Simulation summary

| compound | method | distance to the nearest Ta atom (at the easiest hop's saddle) [Å] | height above the clean surface's outermost atom (at the easiest hop's saddle) [Å] | Bader charge (at the easiest hop's saddle) [e] | magnitude of its Hirshfeld spin moment (at the easiest hop's saddle) [μB] |
|---|---|---|---|---|---|
| isolated Pt adatom on Ta(110) under 1.5% biaxial compressive strain | r2SCAN+rVV10 | 2.48 | 1.92 | -1.02 | 0.00 |